Simulation summary

Formula & Symmetry & System & Functional & Mean distance from Be to 2 O neighbours (for the defect's Be) [Å] \\
\hline
β-Ga2O3 & C2/m & Be on Ga's site next to Ti on Ga's site, charge 0, at a 4-fold site of Ga and a 6-fold site of Ga, C1 symmetry & HSE06 at r2SCAN's lattice & 1.621 \\